Tb2DyYN4 in P2/m | r²SCAN | mean atomic volume: 15 Å³ per atom
Ru2GaB2 in I4/mmm | r²SCAN | mean atomic volume: 11 Å³ per atom
intermetallic Nb₂Ni₉Al in No. 123 | r²SCAN | mean atomic volume: 12 Å³ per atom
CoP₄O₁₂ in No. 2 | r²SCAN+U | mean atomic volume: 13 Å³ per atom
thallium praseodymium promethium sulfide Tl₂PrPmS₄ in No. 10 | r²SCAN+rVV10 | mean atomic volume: 28 Å³ per atom
intermetallic Hf₆MnRu₅ in No. 71 | r²SCAN | mean atomic volume: 17 Å³ per atom
C₂₈H₂₀Cl₆N₄ in No. 2 | r²SCAN+rVV10 | mean atomic volume: 11 Å³ per atom
Ba3CrN4 in Pbca | r²SCAN | mean atomic volume: 20 Å³ per atom
BaSrMn2O5 in P4/mmm | r²SCAN+U | mean atomic volume: 13 Å³ per atom
cadmium manganese bromide CdMn₅Br₁₂ in No. 12 | r²SCAN+U+rVV10 | mean atomic volume: 27 Å³ per atom
Ga6AlSn in P4/mmm | r²SCAN | mean atomic volume: 19 Å³ per atom
Ce2BiH3 in C2/m | r²SCAN | mean atomic volume: 18 Å³ per atom